The I_S defect in sulphotsumoite (Bi₃Te₂S) (1 in every 6 substituted) was studied in PBE+D3 (remark: doubtful: it includes the strain energy of another functional's geometry), where its energy of substitution equals -0.09 eV.
The Zr_Na defect in CuAu-type BiNa (1 in every 16 substituted) was studied in MACE-MPA-0 (machine-learned potential), where its energy of substitution equals 0.46 eV.
Within PET-OMAD-S+D3(BJ) (machine-learned potential), Al3PAsSb [Cm] is found to have an average volume per atom of 23.1 Å3/atom.
Within DFT-PBEsol, B33 TiNi [Cmcm] (remark: doubtful: it includes the strain energy of another functional's geometry) is found to have a ΔEf of -0.40 eV/atom. When TiNi (phase not stated) is measured, the formation enthalpy is -15.9 kcal/mol (298 K).
Within DFT-PBE, cubic InN is found to have a unit-cell edge length a of 5.053 Å, a theoretical density of 6.634 g cm⁻³, a mean NN distance of 2.188 Å and a minimum atomic pair distance r_min of 2.188 Å. When it is measured, a = 4.98 Å (3C, 298 K) and the density is 6.97 g/cm³ (cubic, X-ray).
The (100) facet of TiHfN [Cmmm] (10.4 Å thick film) was studied in DFT-PBEsol, where its surface energy per unit area equals 2.30 J/m2.
SrCsBr₂Cl [Pm] was studied in DFT-PBEsol, where its polycrystalline shear wave velocity equals 1.367 km/s and its Debye temperature from elastic wave velocities equals 134.2 K.
Within PBE+D3(BJ), MoTaS₄ [P6̄m2] is found to have a GH of 36.51 GPa, a Hill-averaged Young's modulus of 91.15 GPa, a C11 of 212.3 GPa, a C12 of 61.64 GPa, a C13 of 8.49 GPa and a C33 of 66.78 GPa.
The (001) surface of Al2Cu [Immm] (4.1 Å film) was studied in RPBE, where its WF equals 4.33 eV.
WTa₂Hf₂C₅ [Imm2] was studied in DFT-PBE, where its electronic density of states near the Fermi level (within about 0.4 eV) equals 0.288 states/eV per atom.
Within rigid-ion Morse (force field), the (010) facet of alpha-PbO2-type GeO₂ [Pbcn] (8.1 Å thick film) (remark: doubtful) is found to have a surface energy per unit area of 1.57 J/m2.
Sc₈AlYN₁₀ [Cmmm] was studied in PET-OMat-S (machine-learned potential), where its ΔEf equals -1.80 eV/atom.
Hf substituting for Zr in Zr2Ti3N5 [R-3m] (1 in 8) was studied in DFT (r2SCAN), where its energy of substitution equals 0.00 eV.
The neutral Ge_Si defect (next to 4 C) in Ge₂SiC [P3m1] (simulation box of 32 atoms) was studied in DFT-PBEsol, where its electronic density of states near the Fermi level (within about 0.4 eV) equals 0.193 states/eV per atom.
A neutral N interstitial in ScIn3Al2N6 [Cm] (36-atom cell, from the pure elements) was studied in PET-OMat-S+D3(BJ) (machine-learned potential), where its formation energy equals 2.57 eV.
Within DFT-PBEsol, the (101̄0) facet of InLi₄Na₂Sb [R3̄m] (4.2 Å thick film) is found to have a WF of 2.56 eV.
GaAlSb₂ [P3m1] was studied in DFT-PBEsol, where its average volume per atom equals 28.8 Å3/atom.
Within PET-OMat-S (machine-learned potential), the neutral V_Rb defect in rock-salt RbBr [Fm3̄m] (32-atom supercell, Br-rich conditions) is found to have a formation energy of -0.81 eV.
Within DFT (LDA), AlGa₃N₃P [P3m1] is found to have an electronic density of states near the Fermi level (within about 0.4 eV) of 0.067 states/eV per atom.
The (110) surface of Li2AgPd [Fm-3m] (4.2 Å film) was studied in DFT (LDA) (remark: doubtful), where its electronic density of states near the Fermi level (within about 0.2 eV) equals 0.249 states/eV per atom.
Y2ScGaAlN5 [Cm] was studied in PET-OMAD-S (machine-learned potential), where its ΔEf equals -1.31 eV/atom.
Within PBE0@PBE, the (100) facet of Ge₅Si [I4̄m2] (4.0 Å thick hydrogen-passivated film) is found to have a calculated energy gap of 3.28 eV.
The (10-10) surface of Ta2V3Si [P63/mmc] (12.8 Å film) was studied in DFT-PBE, where its WF equals 4.31 eV.
A sheet of Sb4Se3Te3 [Pm] (2 layers) was studied in DFT-PBE, where its conduction-band effective mass equals 0.11 mₑ.
The (0001) surface of Ti3Ag [P63/mmc] (7.2 Å film) was studied in DFT (LDA), where its WF equals 4.52 eV.
The (010) facet of MoHfO₅ [Cm] (9.6 Å thick film) was studied in HSE06@PBE, where its E_vac − E_CBM equals 4.84 eV.
A 2D sheet of CdCl2-type CoCl₂ (2-layer slab) was studied in DFT-PBE, where its E_vac − E_CBM equals 5.85 eV.
Within DFT-PBEsol, Ag substituting for Pt (next to 8 Co and 4 Cu) in Co3Pt2Cu3 [P-4m2] (25% Ag) is found to have an electronic density of states near the Fermi level (within about 0.4 eV) of 1.009 states/eV per atom, a spin polarisation near the Fermi level of -64.90 %, a total magnetic moment per cell of 11.21 μ_B and a largest single-site spin moment (m_max) of 1.714 μ_B.
The (001) facet of fcc In (16.8 Å thick film) was studied in DFT-PBEsol (remark: doubtful: it includes the strain energy of another functional's geometry), where its surface energy per unit area equals 0.49 J/m2. Measurements on In (I4/mmm) find a mean surface energy of 0.63 J/m² (generally measured just below melting point).
A neutral O vacancy in LiAlO2 [P41212] (32-atom cell) was studied in DFT-PBEsol, where its mean radial shift ⟨Δr⟩ of the defect's first neighbours (negative if inward) equals 0.011 Å and its largest atomic shift in the host crystal equals 0.266 Å.
Within AM05, the (111) facet of fluorite-type CoSi₂ [Fm3̄m] (15.3 Å thick film) is found to have a calculated energy gap of 0.00 eV.
PdPtGe₂ [P2₁/m] was studied in DFT-PBEsol, where its electronic density of states near the Fermi level (within about 0.2 eV) equals 0.259 states/eV per atom.